a bilayer of MoSSe (S-Mo-Se from the bottom) on WSe2 midway between AbA BaB and AbA CbC stacking (sites lettered from the bottom, anions in capitals, strained to a common lattice) was studied in rev-vdW-DF2 in Quantum ESPRESSO on VASP's geometries (remark: not checked against measurements; sensitive to the choice of valence shells), where its ΔE relative to AbA BaB stacking equals 21.04 meV per unit cell.